| compound | space group | system | theory | result |
|---|---|---|---|---|
| Hf2Sn | - | (001)-oriented film, about 14 Å thick | WC | density of states within about 0.2 eV of the Fermi energy 1.192 states/eV per atom |
| Mn2Fe | C2/m, no. 12 | - | PBEsol | density of states within about 0.2 eV of the Fermi energy 1.130 states/eV per atom; isotropic shear modulus μ (Hill approximation) 172.5 GPa; aggregate Young's modulus Y (VRH) 438.2 GPa; Poisson's ratio ν_H in the Hill approximation 0.270; longitudinal sound velocity v_l (polycrystalline) 7.777 km s⁻¹; shear sound speed (polycrystalline) 4.365 km s⁻¹ |
| La6CSb2 (1 1 1) | Fm-3m, no. 225 | 11.5 Å film | HSE06 | density of states within about 0.2 eV of the Fermi energy 0.915 states/eV per atom |
| NbW2S5Te | Cm, no. 8 | 2D sheet, 2 layers | r2SCAN+D3(BJ) | density of states within about 0.2 eV of the Fermi energy 0.333 states/eV per atom |